| formula | space group | case | method | remark | result |
|---|---|---|---|---|---|
| TiNi2Si6 | P-3m1 | (0001) in-plane biaxial strain of -2% | TASK | - | mean density of states in a window of roughly ±0.2 eV centred on E_F 0.294 states/eV per atom |
| tetragonal TiIr | - | +0.8% strain applied along the [110] axis | GGA-PBEsol | - | mean density of states in a window of roughly ±0.2 eV centred on E_F 0.978 states/eV per atom; Fermi-surface average of v_F 4.285 10⁵ m/s; ΔE vs. the undeformed cell 0.489 meV per atom; σ (uniaxial, tension positive) 1.555 GPa |
| Y4Zn3Ga | R-3m | external pressure of 3 GPa | r2SCAN-L | - | mean density of states in a window of roughly ±0.2 eV centred on E_F 0.851 states/eV per atom |
| TiNiAgAl | F-43m | - | vdW-DF-cx | - | mean density of states in a window of roughly ±0.2 eV centred on E_F 0.581 states/eV per atom; Fermi-surface average of v_F 2.199 10⁵ m/s |
| TiRh2Al5 | P2/m | - | HSE12s | - | mean density of states in a window of roughly ±0.2 eV centred on E_F 0.351 states/eV per atom |
| UZn2Ge2 | I4/mmm | - | r2SCAN-L | - | mean density of states in a window of roughly ±0.2 eV centred on E_F 0.493 states/eV per atom; spin polarization near E_F 33.26 %; max. atomic spin moment m_s 2.348 Bohr magnetons |
| ScNi2Ga7 | I4/mmm | - | GGA-PBEsol | - | mean density of states in a window of roughly ±0.2 eV centred on E_F 0.277 states/eV per atom |
| Ba2AlP2 | Cmc21 | - | r²SCAN | doubtful | mean density of states in a window of roughly ±0.2 eV centred on E_F 0.315 states/eV per atom |